r2SCAN meta-GGA predicts that TiCuAl<sub>2</sub> (No. 123) has an average volume per atom of 14.4 Å3/atom.
PET-OMAD-S (machine-learned potential) gives HfTa (Fd-3m) an average volume per atom of 19.2 Å3/atom.
r2SCAN+SOC predicts that Sc<sub>2</sub>ZrMg (No. 25) has an average volume per atom of 23.7 Å3/atom.
r2SCAN meta-GGA predicts that Li2NbAsO6 (R-3) has an average volume per atom of 9.6 Å3/atom.